DFT results

## (101) surface of α-cristobalite SiO2 with 4.9 Q³ silanols/nm², band of the O-H stretch of weakly hydrogen-bonded OH bonded to Si (the higher in wavenumber of 2 such; 3 modes per cell) at the reacting site before the step Al-O-H* + HfCl4 → Al-O-HfCl3* + HCl (earlier: AlMe3 monomer binds at O-H and loses Me as CH4, then H2O replaces the grafted group's Me with OH, releasing CH4 (twice)), in-plane cell area of 1.6 nm²
r2SCAN+rVV10 results
remark: such values missed their lab check in r2SCAN+rVV10
intensity-weighted band centre (harmonic): 3773 cm⁻¹
harmonic vibrational frequency upon H-to-D isotopic substitution: 2749 cm⁻¹